1. cubic Cs3Sb: r2SCAN+rVV10 density-of-states mass of the electrons 0.87 mₑ, electron mass in the lightest direction 0.50 mₑ, electron mass in the heaviest direction 0.50 mₑ, electrons' distance to the next band at their edge 0.00 eV, density-of-states mass of the holes 3.11 mₑ, hole mass in the lightest direction 0.96 mₑ
2. Ca2NBr (R-3m): r2SCAN+rVV10 density-of-states mass of the electrons 1.40 mₑ, electron mass in the lightest direction 0.57 mₑ, electron mass in the heaviest direction 0.62 mₑ, electrons' distance to the next band at their edge 1.52 eV, density-of-states mass of the holes 19.78 mₑ, hole mass in the lightest direction 4.14 mₑ
3. rhombohedral Ag3 Na3 P2 (R-3m): r2SCAN+rVV10 density-of-states mass of the electrons 0.33 mₑ, electron mass in the lightest direction 0.14 mₑ, electron mass in the heaviest direction 1.35 mₑ, electrons' distance to the next band at their edge 1.07 eV, density-of-states mass of the holes 1.20 mₑ, hole mass in the lightest direction 0.41 mₑ
4. orthorhombic Ag1 C4 N3 (Ima2): r2SCAN+D4 density-of-states mass of the electrons 12.79 mₑ, electrons' least distance to the next band, among the states near their edge 0.00 eV, electron mass in the lightest direction 3.97 mₑ, electron mass in the heaviest direction 24.02 mₑ, electrons' distance to the next band at their edge 0.23 eV, density-of-states mass of the holes 6.12 mₑ
5. HgAu2I4 (C222): r2SCAN+rVV10 density-of-states mass of the electrons 0.36 mₑ, electron mass in the lightest direction 0.33 mₑ, electron mass in the heaviest direction 0.41 mₑ, electrons' distance to the next band at their edge 1.90 eV, density-of-states mass of the holes 0.74 mₑ, hole mass in the lightest direction 0.25 mₑ
6. orthorhombic As5 Cd2 Ga5 I4 (Imm2): r2SCAN+rVV10 density-of-states mass of the electrons 0.15 mₑ, electron mass in the lightest direction 0.09 mₑ, electron mass in the heaviest direction 0.36 mₑ, electrons' distance to the next band at their edge 0.49 eV, density-of-states mass of the holes 1.60 mₑ, hole mass in the lightest direction 0.33 mₑ
7. monoclinic Au1 Cl2 Cu1 (C2/c): DFT (r2SCAN) density-of-states mass of the electrons 0.25 mₑ, electron mass in the lightest direction 0.20 mₑ, electron mass in the heaviest direction 0.32 mₑ, electrons' distance to the next band at their edge 0.39 eV, density-of-states mass of the holes 2.01 mₑ, hole mass in the lightest direction 0.45 mₑ
8. Zn3TeO6 (R3): r2SCAN+rVV10 density-of-states mass of the electrons 0.26 mₑ, electron mass in the lightest direction 0.27 mₑ, electron mass in the heaviest direction 0.27 mₑ, electrons' distance to the next band at their edge 4.42 eV, density-of-states mass of the holes 6.19 mₑ, hole mass in the lightest direction 2.74 mₑ
9. KCaI3 (Pnma): r2SCAN+rVV10 density-of-states mass of the electrons 1.09 mₑ, electron mass in the lightest direction 0.40 mₑ, electron mass in the heaviest direction 4.88 mₑ, electrons' distance to the next band at their edge 0.08 eV, density-of-states mass of the holes 1.71 mₑ, hole mass in the lightest direction 0.77 mₑ
10. orthorhombic Ag1 Cu1 S1 (Cmcm): DFT (r2SCAN) density-of-states mass of the electrons 1.019 mₑ, electron mass in the lightest direction 0.549 mₑ, electron mass in the heaviest direction 1.112 mₑ, electrons' distance to the next band at their edge 1.19 eV, density-of-states mass of the holes 0.742 mₑ, hole mass in the lightest direction 0.242 mₑ
11. trigonal As1 I1 Te4 (P3m1): r2SCAN+rVV10 density-of-states mass of the electrons 0.27 mₑ, electron mass in the lightest direction 0.21 mₑ, electron mass in the heaviest direction 0.42 mₑ, electrons' distance to the next band at their edge 0.42 eV, density-of-states mass of the holes 1.72 mₑ, hole mass in the lightest direction 0.46 mₑ
12. rhombohedral As2Te3: DFT (r2SCAN) density-of-states mass of the electrons 0.24 mₑ, electron mass in the lightest direction in r2SCAN 0.07 mₑ, electron mass in the heaviest direction in r2SCAN 0.09 mₑ, electrons' distance to the next band at their edge 0.34 eV, density-of-states mass of the holes 0.54 mₑ, hole mass in the lightest direction 0.12 mₑ [expt.: As2Te3 (C2/m): electron mass = 0.36 m_e (300 K); As2Te3 (monoclinic, P21/c): hole mass = 0.5 m_e (density-of-states)]